DFT results

1. RhLi₂NaF₆ in R3, no. 146: HSE06 calculated minimum direct energy gap 4.72 eV, calculated band gap including spin-orbit coupling 4.62 eV, calculated direct band gap with SOC 4.64 eV
2. NdTbCl3 in C2/m: HSE06 (remark: 4f levels left out) calculated minimum direct energy gap 1.20 eV